Computed values

Rh<sub>3</sub>In<sub>4</sub> (0001) surface (R-3m, #166), 14.5 Å thick film
functional: HSE
remark: doubtful
work function: 4.21 eV

Sc<sub>3</sub>AlO<sub>6</sub> (C2/m, #12), Ti incorporated on the Sc sublattice (5-fold site), sublattice concentration 1/12
functional: HSE
lattice constant a: 9.154 Å
lattice constant b: 5.345 Å
lattice constant c: 5.071 Å
mean distance from the doped site to its 5 nearest neighbours: 2.061 Å
change in volume per atom: 0.143 %

fluorite-type NiSi<sub>2</sub>, Re incorporated on the Si sublattice, sublattice concentration 1/32
functional: r2SCAN-L
density of states within about 0.4 eV of the Fermi level: 0.331 states/eV per atom

Ti<sub>5</sub>Ru<sub>4</sub>Al (110) surface (P4/mmm, #123), 8.7 Å thick film
functional: GGA-PBEsol
density of states within about 0.2 eV of the Fermi level: 0.777 states/eV per atom

Y<sub>4</sub>BiTe<sub>3</sub> (I4/mmm, #139), neutral antisite Bi on the Te sublattice (site 1 of 2), 40-atom simulation cell, with respect to the elemental phases
functional: r2SCAN+SOC
formation energy: 0.73 eV

Zr6N (C2/m), As substituting for N, 1 in 4
functional: optPBE-vdW
density of states within about 0.4 eV of the Fermi level: 0.999 states/eV per atom

AgTeI (010) surface (C2/m, #12), 10.5 Å thick film
functional: GGA-PBEsol
surface energy: 0.38 J/m²

Sc<sub>2</sub>Ir<sub>6</sub>B (Fm-3m, #225), Ti incorporated on the Sc sublattice, sublattice concentration 1/8
functional: optB88-vdW
density of states within about 0.4 eV of the Fermi level: 0.439 states/eV per atom

TaGa<sub>2</sub>Al (100) surface (I4/mmm, #139), 15.2 Å thick film
functional: LDA
work function: 4.47 eV

HfSi<sub>2</sub> (C2/c, #15), Nb incorporated on the Hf sublattice, sublattice concentration 1/10
functional: HSE
density of states within about 0.4 eV of the Fermi level: 0.242 states/eV per atom

BaCa<sub>3</sub>Pd<sub>8</sub> (P3m1, #156), La incorporated on the Ca sublattice (next to 4 Ca and 12 Pd), sublattice concentration 1/9
functional: OFR2
density of states within about 0.4 eV of the Fermi level: 0.404 states/eV per atom

majindeite (Mg<sub>2</sub>Mo<sub>3</sub>O<sub>8</sub>), Zr incorporated on the Mg sublattice (4-fold site), sublattice concentration 1/4
functional: optB88-vdW
remark: doubtful: it includes the strain energy of another functional's geometry
substitution energy: -0.20 eV